Calculated properties

the reaction MoO2Cl2(g) + 3/2 N2H4(g) → Mo(s) + 3/2 N2(g) + 2 HCl(g) + 2 H2O(g) was studied in CCSD(T) with measured sublimation enthalpies, where its reaction enthalpy at 298 K equals -2.18 eV. Within ωB97M-V with measured sublimation enthalpies, the reaction IrH(CO)4(g) + 9/2 H2O2(g) → Ir(s) + 4 CO2(g) + 5 H2O(g) (remark: this method missed its lab check) is found to have a reaction enthalpy at 298 K of -16.24 eV. Within ωB97M(2) with measured sublimation enthalpies and rev-vdW-DF2's formation energy of the solid, MoSi2(s) formation via MoCl5(g) + 13/2 SiHCl3(g) → MoSi2(s) + 9/2 SiCl4(g) + 13/2 HCl(g) (remark: the same calculation in ωB97M-V missed its lab check) is found to have a reaction enthalpy at 298 K of -1.04 eV. the reaction Ru(acac)3(g) + 3/2 SiH4(g) → Ru(s) + 3/2 SiH3OC(CH3)(CHC(CH3)(O))(g) + 3 C2H4(g) + 3/2 CO2(g) (acac: acetylacetonate) was studied in ωB97M(2) with measured sublimation enthalpies (remark: the same calculation in ωB97M-V missed its lab check), where its reaction enthalpy at 298 K equals 0.37 eV.